amorphous SiO₂ with 4.1 OH/nm², reaction O-H* + AlMe2(OiPr) → O-AlMe(OiPr)* + CH4 (AlMe2(OiPr) = isopropoxodimethylaluminium) at a full inhibitor layer of acetic acid (bound by AcOH + OH* → C2H3O2* + H2O; 3.4 per nm²), 1.45 nm² periodic slab model
functional: HSE06-D3(BJ)//r2SCAN+rVV10
remark: not checked against measurements; an unconfirmed saddle; one patch of a glass that a learned potential made; the slab has a lower form
transition-state energy relative to the separated reactants: -0.17 eV
transition-state energy relative to the adsorbed state: 1.26 eV
change in transition-state energy due to the inhibitor (inhibited − uninhibited, most favorable site on each): 0.94 eV

amorphous HfO₂ with 6.7 OH/nm², reaction Hf(NMe2)4 → HfC8H24N4(H)* (in which the surface's O-H bond parts, with what it took from the surface in brackets; Hf(NMe2)4 = tetrakis(dimethylamido)hafnium) at a full inhibitor layer of acetylacetone (enol) (bound by Hacac + OH* → C5H7O2* + H2O; 3.3 per nm²), 1.19 nm² periodic slab model
functional: rev-vdW-DF2//r2SCAN+rVV10
remark: not checked against measurements; one patch of a glass that a learned potential made
transition-state energy relative to the separated reactants: 0.57 eV
transition-state energy relative to the adsorbed state: 1.20 eV
change in transition-state energy due to the inhibitor (inhibited − uninhibited, most favorable site on each): 2.44 eV
reaction energy from the separated reactants to the adsorbed products: -0.28 eV

bare Ru(0001), reaction [CHO2]* + HfCp(NMe2)3 → NMe2* + [CHO2]Hf(C5H5)(NMe2)2* (HfCp(NMe2)3 = (cyclopentadienyl)tris(dimethylamido)hafnium) at a full inhibitor layer of HCOOH (bound by HCOOH → CHO2* + ½ H2; 7.6 per nm²), less one molecule per cell,, 1.57 nm² cell
functional: optB88-vdW//r2SCAN+rVV10
remark: not checked against measurements
transition-state energy relative to the separated reactants: 1.34 eV
transition-state energy relative to the adsorbed state: 2.54 eV
reaction energy from the separated reactants to the adsorbed products: -0.70 eV

amorphous Si₃N₄ film surface with NH₂ and NH site densities of 4.3 and 4.3 nm⁻², respectively, reaction N-H* + Hf(OtBu)4 → N-Hf(OtBu)3* + tBuOH (Hf(OtBu)4 = tetrakis(tert-butoxo)hafnium) at a full inhibitor layer of acetylacetone (enol) (bound by Hacac + NH2* → C5H7O2* + NH3; 3.4 per nm²), less one molecule per cell,, 1.16 nm² periodic slab model
functional: r2SCAN+rVV10
remark: not checked against measurements; a higher saddle may lie on the way; its edge-sharing tetrahedra may be unusually reactive; one patch of a glass that a learned potential made; the slab has a lower form
transition-state energy relative to the separated reactants: 2.59 eV
change in transition-state energy due to the inhibitor (inhibited − uninhibited, most favorable site on each): 3.57 eV

amorphous Al₂O₃ with 7.2 OH/nm², reaction Ru(tmm)(CO)3 → Ru(tmm)(CO)2* + CO (Ru(tmm)(CO)3 = tricarbonyl(trimethylenemethane)ruthenium) at a full inhibitor layer of aniline (bound by aniline + OH* → C6H6N* + H2O; 4.5 per nm²), less one molecule per cell,, 1.11 nm² periodic slab model
functional: optB88-vdW//r2SCAN+rVV10
remark: not checked against measurements; from a constrained structure, not a true saddle; one patch of a glass that a learned potential made; the slab has a lower form
transition-state energy relative to the separated reactants: 2.76 eV
transition-state energy relative to the adsorbed state: 3.44 eV
change in transition-state energy due to the inhibitor (inhibited − uninhibited, most favorable site on each): 2.20 eV

clean (110) surface of tungsten, reaction Ru(EtCp)2 → C14H17Ru* + H* (by C-H scission; Ru(EtCp)2 = bis(ethylcyclopentadienyl)ruthenium) at a full inhibitor layer of bis(dimethylamino)dimethylsilane (bound by SiMe2(NMe2)2 → SiC4H12N* + C2H6N*; 1.3 per nm²), 1.48 nm² periodic slab model
functional: rev-vdW-DF2//r2SCAN+rVV10
remark: not checked against measurements; an unconfirmed saddle; the inhibitors move aside, over an unknown barrier
transition-state energy relative to the separated reactants: 0.90 eV
transition-state energy relative to the adsorbed state: 1.53 eV
change in transition-state energy due to the inhibitor (inhibited − uninhibited, most favorable site on each): 4.35 eV

hydrogenated amorphous SiCN with 39 atomic percent hydrogen (simulated as Si₃₆N₂₂C₂₈H₅₄), reaction Si-N + NH3 → Si-NH2 + H-N of one molecule with one Si-N bond, for a single 1.77 Å bond selected for its low transition-state energy, attacked Si coordinated by 3 N and 1 C, leaving N by 3 Si at 118° and 122° to that bond
functional: PBE0-D3(BJ) on r2SCAN+rVV10 geometries
remark: barely checked against measurements; the glass is a bond-switching model; probably about 0.2 eV too low, to judge by coupled cluster on molecules
ETS (vs. free gas + empty glass): 0.76 eV
energy barrier relative to the most stable pre-reaction complex at the bond: 1.15 eV

clean (110) surface of molybdenum, reaction Ru(tmm)(CO)3 → C7H5O3Ru* + H* (by C-H scission; Ru(tmm)(CO)3 = tricarbonyl(trimethylenemethane)ruthenium) at a full inhibitor layer of butylphosphonic acid (bound by BuPO3H2 → PC4H10O3* + ½ H2; 5.9 per nm²), 1.54 nm² periodic slab model
functional: optB88-vdW//r2SCAN+rVV10
remark: not checked against measurements; from a constrained structure, not a true saddle
transition-state energy relative to the separated reactants: 10.14 eV
transition-state energy relative to the adsorbed state: 10.58 eV
change in transition-state energy due to the inhibitor (inhibited − uninhibited, most favorable site on each): 14.42 eV